Calculated properties

compound & space group & case & method & remark & result \\
\hline
rhombohedral AuCuSn$_{2}$ & R3, rhombohedral & - & DFT (LDA) & - & electronic DOS in a window of about ±0.4 eV centered on the Fermi energy 0.356 states/eV per atom \\
orthorhombic Mo$_{2}$Se$_{8}$TaW & Pmm2, orthorhombic & +1.12% shear deformation between [100] and [001] & PBE+D3(BJ) & doubtful & electronic DOS in a window of about ±0.4 eV centered on the Fermi energy 0.273 states/eV per atom \\
orthorhombic ReW3S8 & Pmm2 & -2.4% uniaxial strain along [001] & DFT (LDA) & - & electronic DOS in a window of about ±0.4 eV centered on the Fermi energy 0.233 states/eV per atom \\
orthorhombic LiO$_{5}$Ta$_{2}$ & Pmmn, orthorhombic & at the lattice parameters of LiV$_{2}$O$_{5}$ & r²SCAN+rVV10 & - & electronic DOS in a window of about ±0.4 eV centered on the Fermi energy 0.186 states/eV per atom \\
monoclinic ordered Ge$_{0.75}$Si$_{1.25}$C & Pm, monoclinic & +1.2% equibiaxial strain in (100) & DFT-PBE & - & electronic DOS in a window of about ±0.4 eV centered on the Fermi energy 0.178 states/eV per atom; mean biaxial stress (tension positive) 2.000 GPa \\
rhombohedral Co$_{12}$Mo$_{3}$Ta & R$\bar{3}$m, rhombohedral & - & DFT (LDA) & - & electronic DOS in a window of about ±0.4 eV centered on the Fermi energy 0.910 states/eV per atom \\
monoclinic HfSe$_{8}$TaZr$_{2}$ & C2/m, monoclinic & +1.2% shear deformation between [001] and [010] & TPSS & doubtful & electronic DOS in a window of about ±0.4 eV centered on the Fermi energy 0.270 states/eV per atom \\
MnFe2Pt3Ni6 & Pmm2 & +4.5% shear strain between [001] and [100] & DFT-PBE & - & electronic DOS in a window of about ±0.4 eV centered on the Fermi energy 0.849 states/eV per atom; spin polarisation in the vicinity of the Fermi level -32.79 %; maximum local spin moment 3.432 μB \\
orthorhombic BCo$_{2}$Ni & Pnma, orthorhombic & ε$_{biax}$ = +2.25% in the (001) plane, all other strains zero & optB88-vdW & - & electronic DOS in a window of about ±0.4 eV centered on the Fermi energy 1.064 states/eV per atom; spin polarisation in the vicinity of the Fermi level -52.42 %; maximum local spin moment 1.137 μB \\
orthorhombic GeSiTi & Pnma, orthorhombic & at the lattice parameters of TiNiGe & DFT-r2SCAN & - & electronic DOS in a window of about ±0.4 eV centered on the Fermi energy 0.358 states/eV per atom \\
orthorhombic LaO$_{3}$Ti & - & - & DFT-PBEsol & doubtful: a missing or small moment may come from starting with too little spin, or none & electronic DOS in a window of about ±0.4 eV centered on the Fermi energy 0.458 states/eV per atom \\
HfNb2TiO8 & Cmm2 & -1.5% uniaxial strain along [001] & DFT (LDA) & doubtful & electronic DOS in a window of about ±0.4 eV centered on the Fermi energy 0.514 states/eV per atom \\